DFT results

crystal  symmetry  case  method  net magnetic moment μ [μB per atom]
FeCoIn  #107  -  GGA-PBEsol  1.32
Pu4As3P  #221  +1% biaxial strain parallel to (001)  GGA-PBEsol  2.49
CrHfF6  #139  alternating spin-up and spin-down (101) planes  HSEsol  0.00
TaRhCoZn  #216  -  BLYP  0.04
Ti3Cu4  #139  -2.4% biaxial strain parallel to (001)  PBEsol+SOC  0.06
CePtNi3Pd  Imma  -  GGA-PBEsol  0.05
Co6SnTeSe  I4mm  spins ferromagnetic  r²SCAN  0.72
calcite-type manganous carbonate  -  +2% uniaxial deformation along [0001], cell otherwise fixed  LDA  0.00